Simulation summary

CaGe [Cmcm] | DFT-r2SCAN | magnetic moment: 0.00 μB/atom
tetragonal Al₂SrSi₂ [I4/mmm, #139] | DFT-r2SCAN | magnetic moment: 0.00 μB/atom
trigonal Gd₃CNBr [P3m1, #156] | DFT-r2SCAN (remark: the magnetic order is undecided) | magnetic moment: 3.62 μB/atom
NbSeS [P63/mmc] | DFT-PBE | magnetic moment: 0.00 μB/atom
thortveitite-type In2Ge2O7 [C2/m] | r2SCAN+rVV10 | magnetic moment: 0.00 μB/atom
LaNi4Cu [P-6m2] | DFT-r2SCAN | magnetic moment: 0.17 μB/atom
orthorhombic SnRbBrCl₂ [Pnma, #62] | r2SCAN+rVV10 | magnetic moment: 0.00 μB/atom
tetragonal Sn₂Ir₂La [P4/nmm, #129] | DFT-PBE | magnetic moment: 0.00 μB/atom
tetragonal Ir₂RaSi₂ [I4/mmm, #139] | DFT-r2SCAN | magnetic moment: 0.00 μB/atom
tetragonal PdCa₂₆S₂₇ [I4/mmm, #139] | DFT-r2SCAN | magnetic moment: 0.00 μB/atom
SrSn [Cmcm] | DFT-PBE | magnetic moment: 0.00 μB/atom
rhombohedral Ni₂CoLa [R3̄m, #166] | DFT-r2SCAN | magnetic moment: 0.44 μB/atom